DFT results

Pd6Sb2Si (P31m), Pb(Sb), 1 in 12 by rMS-RPBEl (remark: doubtful: it includes the strain energy of another functional's geometry) → energy of substitution 0.46 eV
L12 NbRu3 (Pm-3m), Ag substituting for Ru, 1 in 24 by DFT-r2SCAN → energy of substitution 0.86 eV
Bi2Ge2Te5 (R3m) by DFT-HSE06 → calculated width of the largest electronic gap close to EF 0.421 eV, calculated E_gap (HOMO-LUMO) 0.421 eV
Pt2NiAgCu8 (P2/m) by BEEF-vdW → DOS within ~0.4 eV of EF 0.531 states/eV per atom
ordered Ba0.5Ca0.5As (P-6m2), (11-20)-oriented surface, 7.1 Å film by DFT-r2SCAN → surface energy 0.81 J m⁻²
AgMgZr (P4/nmm), (101)-oriented surface, 12.6 Å film by rMS-RPBEl → DOS within ~0.2 eV of EF 0.579 states/eV per atom
RhCo2Pt (I-4m2), (100) surface, 7.4 Å film by HISS (remark: doubtful: it includes the strain energy of another functional's geometry) → surface energy 1.54 J m⁻²
HfNi4Si2 (P4_2/mnm) by DFT-r2SCAN → unit-cell edge length a 6.889 Å, c-axis lattice parameter 3.637 Å
GeP6Si2Zn3 (C2) by DFT-r2SCAN → atomic volume 19.2 Å³ per atom
Ni5PdSe8 (I-4m2), neutral V(Ni) (6-fold site), 28-atom cell, from the pure elements by DFT-HSE06 (remark: doubtful: it includes the strain energy of another functional's geometry) → defect formation energy 2.45 eV
Ag3Pt2Sc3 (P-62m), (10-10)-oriented surface, 6.3 Å film by DFT-r2SCAN → average nearest-neighbor distance 2.694 Å, separation of the film's two opposite outermost atomic planes 4.688 Å, minimum distance between any two atoms 2.623 Å
AlPtW6 (Pm-3) by DFT-PBEsol → formation energy -0.07 eV/atom